Task: estimate the DFT (LDA) result for AgAuBaSe4Si in No. 5.
Answer: enthalpy of mixing ΔH_mix from the I222 end members BaAu2SiSe4 and BaAg2SiSe4 0.629 meV atom⁻¹